First-principles data

Task: estimate the ωB97M-V/C-PCM//B3LYP-D4 result for aqueous-phase scission of the germanium–silicon bond in GeHF2-SiH3 (a molecular model for SiGe) by the HF2⁻ ion (3 extra explicit H2O, [etchant] = 1 M, associative pathway) (remark: this method missed its lab check; the change with temperature is unreliable; B3LYP-D4 and ωB97M-V disagree, so the saddle may be misplaced; ωB97M-V's barriers for Ge and SiGe are far above those from measured etch rates).
Answer: log10 of the per-bond transition state theory rate in s⁻¹ at 80 °C in 1 M etchant -10.8

Task: estimate the ωB97M-V/C-PCM//B3LYP-D4 result for the aqueous cleavage of the Si-C bond of SiF3-CH3 (a cluster model of a low-k organosilicate) by acid hydrolysis with H3O⁺ (3 further explicit waters, etchant at 1 mol/L, associative path) (remark: this method missed its lab check; the change with temperature is unreliable; probably too high, as the hydronium must stay beside the bond).
Answer: log10 of the per-bond transition state theory rate in s⁻¹ at 80 °C in 1 M etchant -18.2 and log10 of the per-bond transition state theory rate in s⁻¹ at 160 °C in 1 M etchant -14.5

Task: estimate the r2SCAN-D4/SMD//B3LYP-D4 result for aqueous-phase Si–O bond scission in the SiO2 cluster model SiF3-OSiH3 by HF in the presence of H3PO4 (3 additional explicit water molecules, 1 M preassociated etchant, associative pathway) (remark: this method missed its lab check; the change with temperature is unreliable).
Answer: log10(k_Eyring/s⁻¹) per bond at 80 °C with 1 mol/L pre-associated etchant 6.7 and log10(k_Eyring/s⁻¹) per bond at 160 °C with 1 mol/L pre-associated etchant 6.1

Q: What does PBE0-D3(BJ)/SMD//B3LYP-D4 give for the aqueous cleavage of the Si-O bond of SiH(SiH3)2-OH (a cluster model of silicon) by F⁻ (3 extra explicit H2O, [etchant] = 1 M, associative pathway) (remark: this method missed its lab check; the change with temperature is unreliable)?
A: The log10 of the per-bond transition state theory rate in s⁻¹ at 80 °C in 1 M etchant is -1.3.

Q: What does ωB97M-V/C-PCM//B3LYP-D4 give for Si–Si bond breaking by HF attack on SiH2(OH)-Si(OH)3 in water (cluster model for Si) (3 extra explicit H2O, [etchant] = 1 M, associative pathway) (remark: this method missed its lab check; the change with temperature is unreliable)?
A: The log10 of the per-bond transition state theory rate in s⁻¹ at 80 °C in 1 M etchant is -1.2.

Task: estimate the ωB97M-V/C-PCM//B3LYP-D4 result for the aqueous cleavage of the Si-Si bond of Si(SiH3)(PH2)(OH)-SiH3 (a cluster model of silicon with phosphorus) by HF2⁻ (3 further explicit waters, etchant at 1 mol/L, associative path) (remark: this method missed its lab check; the change with temperature is unreliable).
Answer: log10 of the per-bond transition state theory rate in s⁻¹ at 80 °C in 1 M etchant 0.5

Task: estimate the DLPNO-CCSD(T)/CBS//B3LYP-D4 plus ωB97M-V/SMD solvation result for the aqueous reaction Si(OH)3-OH + HF2⁻ (Si–O bond scission) (1 further explicit water, etchant at 1 mol/L, associative path) (remark: this method missed its lab check; the change with temperature is unreliable; with so few waters the separated reactants lie too high, so the etchant seems too reactive).
Answer: log10 of the per-bond transition state theory rate in s⁻¹ at 80 °C in 1 M etchant 6.1

Q: What does PBE0-D3(BJ)/SMD//B3LYP-D4 give for aqueous-phase scission of the boron–oxygen bond in B(OH)2-OB(OH)2 (a molecular model for B2O3) by the OH⁻ ion (3 extra explicit H2O, [etchant] = 1 M, associative pathway) (remark: this method missed its lab check; the change with temperature is unreliable)?
A: The log10 of the per-bond transition state theory rate in s⁻¹ at 80 °C in 1 M etchant is 6.5.

Q: What does r2SCAN-D4/SMD//B3LYP-D4 give for the H2SO4-aided aqueous reaction of water with the SiO2 model cluster Si(OH)F2-OSiH3 that breaks the Si–O bond (3 additional explicit water molecules, 1 M preassociated etchant, associative pathway) (remark: this method missed its lab check; the change with temperature is unreliable)?
A: The log10(k_Eyring/s⁻¹) per bond at 80 °C with 1 mol/L pre-associated etchant is 3.9 and the log10(k_Eyring/s⁻¹) per bond at 160 °C with 1 mol/L pre-associated etchant is 3.7.

Task: estimate the LC-ωPBE-D3(BJ)/SMD//B3LYP-D4 result for the aqueous cleavage of the Si-O bond of Si(OSiH3)(OH)2-OSiH3 (a cluster model of SiO2) by HF2⁻ (3 further explicit waters, etchant at 1 mol/L, associative path) (remark: this method missed its lab check; the change with temperature is unreliable).
Answer: log10 of the per-bond transition state theory rate in s⁻¹ at 80 °C in 1 M etchant 3.0

Task: estimate the LC-ωPBE-D3(BJ)/SMD//B3LYP-D4 result for the cleavage of the Si–O bond in the Al silicate model cluster Si(OH)3-OAl(OH)2(H2O) by aqueous HF (3 extra explicit H2O, [etchant] = 1 M, associative pathway) (remark: this method missed its lab check; the change with temperature is unreliable; the metal has fewer neighbors than in many solids, so may react far more easily than its film; the metal may hold too few waters; forms with a further bridge, which can be much lower, were left out).
Answer: log10 of the per-bond transition state theory rate in s⁻¹ at 80 °C in 1 M etchant 3.3

Task: estimate the PBE0-D3(BJ)/SMD//B3LYP-D4 result for aqueous Ge–H oxidation of germanium, modeled as a GeH(GeH3)2-H cluster, with H2O2 as the oxidant (one-step oxidation pathway at c_etchant = 1 M, model with 4 additional explicit H₂O) (remark: this method missed its lab check; the change with temperature is unreliable; B3LYP-D4 and ωB97M-V disagree, so the saddle may be misplaced; ωB97M-V's barriers for Ge and SiGe are far above those from measured etch rates).
Answer: log10 of the per-bond transition state theory rate in s⁻¹ at 80 °C in 1 M etchant -6.9

Q: What does LC-ωPBE-D3(BJ)/SMD//B3LYP-D4 give for the reaction of Ge(OH)3–OGe(OH)3 (model compound for GeO2) with HF and the H3O⁺ ion that cleaves the Ge–O linkage in water (3 additional explicit water molecules, 1 M preassociated etchant, associative pathway) (remark: this method missed its lab check; the change with temperature is unreliable)?
A: The log10(k_Eyring/s⁻¹) per bond at 80 °C with 1 mol/L pre-associated etchant is 5.0.

Task: estimate the r2SCAN-D4/SMD//B3LYP-D4 result for water attack on cluster-modeled GaAs (Ga(OH)2(H2O)-AsH2) with Ga-As bond rupture in aqueous solution (1 further explicit water, in pure water, hydrolysis) (remark: this method missed its lab check; the change with temperature is unreliable; the metal has fewer neighbors than in many solids, so may react far more easily than its film; the metal may hold too few waters; ωB97M-V's barriers on metals are below measured ones).
Answer: log10 of the reaction rate per bond in 1/s from the Eyring equation for pure water at 80 °C 2.7 and log10 of the reaction rate per bond in 1/s from the Eyring equation for pure water at 160 °C 3.2

Q: What does LC-ωPBE-D3(BJ)/SMD//B3LYP-D4 give for the aqueous cleavage of the Si-C bond of Si(OH)3-CH2SiH3 (a cluster model of SiC or SiCO) by water (helped by NH3) (3 extra explicit H2O, [etchant] = 1 M, associative pathway) (remark: this method missed its lab check; the change with temperature is unreliable)?
A: The log10 of the per-bond transition state theory rate in s⁻¹ at 80 °C in 1 M etchant is -10.6.

Q: What does LC-ωPBE-D3(BJ)/SMD//B3LYP-D4 give for the aqueous oxidation of the Si-H bond of Si(SiH3)(OH)2-H (a cluster model of silicon) by peracetic acid (3 further explicit waters, etchant at 1 mol/L, multistep oxidation) (remark: this method missed its lab check; the change with temperature is unreliable)?
A: The log10 of the per-bond transition state theory rate in s⁻¹ at 80 °C in 1 M etchant is -6.5.